{"formula": "diffusion of the N vacancy along the Σ5 (210)[001] symmetric tilt grain boundary in rock-salt ZrN", "xc": "DFT (r2SCAN)", "remark": "not checked against measurements", "segregation energy from the same defect in bulk ZrN (negative if bound) [eV]": 0.06}